wurtzite AlN (P63mc), Ti on Al's site next to Zr on Al's site, charge -1, spin 1/2, about Cs symmetry, nucleus: Al with 4 N at 1.84 to 1.90 Å, 3.27 Å from the atom with the most spin, mean of 2 alike; DFT-HSE06 (remark: the ground state is unsure; the isotropic part lacks core polarization); ²⁷Al Fermi contact coupling A_iso 16.2 MHz; ²⁷Al anisotropic hyperfine constant b (A∥ = a + 2b) 1.02 MHz
α-Al2O3, Cl_O–F_O, charge +1, spin 1/2, about C1 symmetry, nucleus: Al with 4 O at 1.77 to 2.01 Å and 1 Cl at 2.18 Å, 2.56 Å from the atom with the most spin; r²SCAN on HSE06 geometries (remark: this charge is never the stable one; the isotropic part lacks core polarization); ²⁷Al Fermi contact coupling A_iso 500 MHz; ²⁷Al anisotropic hyperfine constant b (A∥ = a + 2b) 25.2 MHz